| Formula | Case | Functional | Remark | Mean ICOHP of the intact back bonds to C before the modification (surface C bonded to 1 Br of the added atoms) [eV] | Mean ICOHP of the intact back bonds to C after the modification (surface C bonded to 1 Br of the added atoms) [eV] |
|---|---|---|---|---|---|
| diamond(100)-(2×1), with one H on each dimer atom, after replacing 1.0 H per nm² by Br | 1.01 nm² cell | r2SCAN+rVV10 | from a provisional projection | -10.08 | -10.26 |